r²SCAN + Boltzmann transport with electron-phonon scattering predicts that ZrAl3-type Pd<sub>3</sub>In (remark: this method missed its lab check) has an a-axis phonon-limited resistivity at 295 K of 8.34 μΩ-cm, an electron-phonon resistivity at 295 K along [001] of 9.46 μΩ-cm, a phonon-limited resistivity 3/Tr(σ) at 295 K of 8.68 μΩ-cm and an electron mean free path λ at 295 K, from the ρλ product and the phonon-limited resistivity of 35.8 nm.

r²SCAN+rVV10//rev-vdW-DF2 gives the elementary step cyclo[C(CH<sub>2</sub>CH<sub>3</sub>)(O)CHCHCHCHCH]* + O* -> cyclo[C(CH<sub>2</sub>CH<sub>3</sub>)(O)CHCCHCHCH]* + OH* on the Ru(0001) surface (remark: not checked against measurements) a surface reaction energy ΔE, each adsorbate in its own cell of 1.10 eV.